DFT results

RbK2Mn2F7 [I4/mmm]; DFT-HSE06; ε∞ 2.11; index of refraction (n) 1.45; double refraction 0.007; sub-bandgap reflectance 0.034; electronic polarizability 12.4 Å³ per formula unit
InAuBa2O4 [#123]; DFT-r2SCAN; ε∞ 4.43; ε_ionic 14.9; index of refraction (n) 2.10; double refraction 0.138; sub-bandgap reflectance 0.127; electronic polarizability 18.8 Å³ per formula unit
Hf3CeO8 [#1]; DFT-HSE06; ε∞ 4.77; index of refraction (n) 2.18; double refraction 0.046; sub-bandgap reflectance 0.138; electronic polarizability 18.8 Å³ per formula unit
BaSiAs2 [I-42d]; r²SCAN and r²SCAN+rVV10; ε∞ 9.99; ε_ionic 5.78; index of refraction (n) 3.16; double refraction 0.327; sub-bandgap reflectance 0.270; electronic polarizability 19.1 Å³ per formula unit
Al3BC3 [#194]; DFT-r2SCAN; ε∞ 6.15; ε_ionic 8.70; index of refraction (n) 2.48; double refraction 0.514; sub-bandgap reflectance 0.181; electronic polarizability 12.0 Å³ per formula unit
Ti2ZrPb3O9 [#8]; DFT-HSE06; ε∞ 5.55; index of refraction (n) 2.36; double refraction 0.052; sub-bandgap reflectance 0.163; electronic polarizability 29.1 Å³ per formula unit
MnTiO4 [P21/c]; r²SCAN+U and HSE06; ε∞ 7.17; ε_ionic 42.4; index of refraction (n) 2.68; double refraction 0.208; sub-bandgap reflectance 0.208; electronic polarizability 9.51 Å³ per formula unit
Mg2CaF6 [#12]; DFT-r2SCAN; ε∞ 1.93; ε_ionic 4.12; index of refraction (n) 1.39; double refraction 0.019; sub-bandgap reflectance 0.027; electronic polarizability 6.64 Å³ per formula unit; vs experiment: Mg2CaF6 (phase not stated): refractive index 1.405 (at 589 nm, least principal value)
alpha-Ge; DFT-HSE06; ε∞ 15.7; index of refraction (n) 3.96; double refraction 0.000; sub-bandgap reflectance 0.356; electronic polarizability 4.52 Å³ per formula unit; vs experiment: electronic permittivity 16 (diamond, 298 K), refractive index 4.02 (diamond, 298 K)
MoP4O12 [P-1]; DFT-HSE06; ε∞ 2.85; index of refraction (n) 1.69; double refraction 0.094; sub-bandgap reflectance 0.065; electronic polarizability 20.1 Å³ per formula unit
BaS2C2N2 [#15]; DFT-r2SCAN; ε∞ 3.14; ε_ionic 3.85; index of refraction (n) 1.77; double refraction 0.292; sub-bandgap reflectance 0.077; electronic polarizability 15.2 Å³ per formula unit
ZnGeP2 [#115]; DFT-r2SCAN; ε∞ 11.1; ε_ionic 1.63; index of refraction (n) 3.33; double refraction 0.041; sub-bandgap reflectance 0.289; electronic polarizability 14.6 Å³ per formula unit; vs experiment: ZnGeP2 (I-42d): size of the birefringence 0.039 (single crystal, positive (ne > no)); ZnGeP2 (chalcopyrite, I-42d): electronic permittivity 10.07, refractive index 3.09
MnKBr3 [#62]; DFT-HSE06; ε∞ 3.32; index of refraction (n) 1.82; double refraction 0.049; sub-bandgap reflectance 0.085; electronic polarizability 14.6 Å³ per formula unit
C2H6N4NaO4P [#15]; r²SCAN and r²SCAN+rVV10; ε∞ 2.49; index of refraction (n) 1.58; double refraction 0.082; sub-bandgap reflectance 0.050; electronic polarizability 13.4 Å³ per formula unit; highest longitudinal-optic (LO) polar mode frequency 3562 1/cm
BaSO4 [#63]; DFT-r2SCAN; ε∞ 2.46; ε_ionic 4.26; index of refraction (n) 1.57; double refraction 0.054; sub-bandgap reflectance 0.049; electronic polarizability 7.98 Å³ per formula unit; vs experiment: BaSO4 (barite): refractive index 1.636 (single value listed for biaxial crystal); BaSO4 (barytes, Pnma): size of the birefringence 0.012 (at 589 nm, gamma minus alpha)
Cr3Sr4O10 [#139]; r²SCAN+U and HSE06; ε∞ 5.65; ε_ionic 25.1; index of refraction (n) 2.38; double refraction 0.137; sub-bandgap reflectance 0.166; electronic polarizability 29.4 Å³ per formula unit
Sn(SCN)2 [P-1]; r²SCAN and r²SCAN+rVV10; ε∞ 4.59; ε_ionic 10.2; index of refraction (n) 2.14; double refraction 0.594; sub-bandgap reflectance 0.132; electronic polarizability 17.7 Å³ per formula unit
SrGeB2O6 [#148]; DFT-HSE06; ε∞ 2.95; index of refraction (n) 1.72; double refraction 0.109; sub-bandgap reflectance 0.070; electronic polarizability 10.2 Å³ per formula unit
In2BiS4 [#126]; r²SCAN and r²SCAN+rVV10; ε∞ 6.52; ε_ionic 8.38; index of refraction (n) 2.55; double refraction 0.011; sub-bandgap reflectance 0.191; electronic polarizability 29.2 Å³ per formula unit
GdNO5H2 [#4]; DFT-HSE06; ε∞ 2.95; index of refraction (n) 1.72; double refraction 0.124; sub-bandgap reflectance 0.070; electronic polarizability 8.28 Å³ per formula unit
SrMnN2 [P21/c]; DFT-HSE06; ε∞ 10.3; index of refraction (n) 3.21; double refraction 1.286; sub-bandgap reflectance 0.275; electronic polarizability 10.4 Å³ per formula unit
BiLaSe3 [#11]; r²SCAN and r²SCAN+rVV10; ε∞ 11.0; ε_ionic 27.4; index of refraction (n) 3.32; double refraction 0.244; sub-bandgap reflectance 0.288; electronic polarizability 26.9 Å³ per formula unit
Na2Co(SeO4)2·2H2O [#2]; r²SCAN+U and HSE06; ε∞ 2.65; ε_ionic 4.51; index of refraction (n) 1.63; double refraction 0.055; sub-bandgap reflectance 0.057; electronic polarizability 17.3 Å³ per formula unit
AgSbSeS [#160]; DFT-HSE06; ε∞ 9.16; index of refraction (n) 3.03; double refraction 0.609; sub-bandgap reflectance 0.253; electronic polarizability 18.5 Å³ per formula unit